With r²SCAN, we obtain for tetragonal silver tantalum niobium oxide (Ag$_{2}$TaNbO$_{6}$) (space group P4/mmm, No. 123) an energy of mixing from AgTaO3 and AgNbO3 in the Pm-3m structure of 0.323 meV/atom.